Relaxed structures from a DFT study of the reaction C2H5* → C2H5(g) (desorption of a radical) at a surface Ga atom on otherwise clean GaSb(110)

They can include metastable forms and reference structures, such as a clean host or a free molecule. Learned potentials proposed many of the starting structures, and made any amorphous part.

A slab (C2Ga30H17Sb30, net moment 1 μB), relaxed in r2SCAN+rVV10 with the first 24 atoms held:
79
Lattice="12.9505 0 0 0 12.2098 0 0 0 27.5" pbc="T T F"
H 2.158 3.586 6
H 6.475 3.586 6
H 10.792 3.586 6
H 2.158 9.691 6
H 6.475 9.691 6
H 10.792 9.691 6
H 0 0.906 6.122
H 4.317 0.906 6.122
H 8.634 0.906 6.122
H 0 7.011 6.122
H 4.317 7.011 6.122
H 8.634 7.011 6.122
Ga 0 0 7.404
Ga 4.317 0 7.404
Ga 8.634 0 7.404
Sb 2.158 4.579 7.404
Sb 6.475 4.579 7.404
Sb 10.792 4.579 7.404
Ga 0 6.105 7.404
Ga 4.317 6.105 7.404
Ga 8.634 6.105 7.404
Sb 2.158 10.684 7.404
Sb 6.475 10.684 7.404
Sb 10.792 10.684 7.404
Ga 2.158 2.981 9.521
Ga 6.476 2.981 9.521
Ga 10.792 2.98 9.526
Ga 2.164 9.084 9.525
Ga 6.469 9.084 9.524
Ga 10.792 9.083 9.522
Sb 0.001 1.447 9.573
Sb 8.632 1.447 9.573
Sb 4.317 1.45 9.573
Sb 4.316 7.549 9.58
Sb 0.001 7.559 9.573
Sb 8.632 7.559 9.573
Sb 2.16 4.499 11.691
Sb 6.473 4.499 11.691
Sb 10.792 4.499 11.704
Ga 0.003 6.034 11.717
Ga 4.316 6.036 11.735
Ga 8.63 6.034 11.717
Sb 2.166 10.583 11.715
Sb 6.468 10.582 11.715
Sb 10.792 10.592 11.705
Ga 0.004 12.125 11.711
Ga 4.317 12.135 11.716
Ga 8.628 12.126 11.712
Sb 0.014 1.497 13.826
Sb 4.317 1.51 13.835
Sb 8.618 1.499 13.828
Ga 10.792 3.018 13.925
Ga 2.164 3.067 13.944
Ga 6.468 3.07 13.947
Sb 4.316 7.482 13.917
Sb 0.012 7.587 13.861
Sb 8.622 7.589 13.859
Ga 2.207 9.092 13.944
Ga 6.425 9.092 13.944
Ga 10.792 9.119 13.935
Ga 0.005 5.568 15.545
Ga 8.635 5.572 15.545
Ga 0 11.705 15.498
Ga 4.316 11.717 15.513
Ga 8.634 11.706 15.498
Ga 4.313 6.001 16.144
Sb 2.193 4.352 16.226
Sb 6.441 4.365 16.225
Sb 10.794 4.283 16.271
Sb 2.158 10.425 16.262
Sb 6.476 10.425 16.261
Sb 10.792 10.42 16.264
H 3.377 7.741 17.727
H 5.135 7.82 17.715
C 4.286 7.132 17.779
H 3.493 5.623 19.136
H 5.249 5.733 19.142
C 4.331 6.321 19.069
H 4.287 6.967 19.951
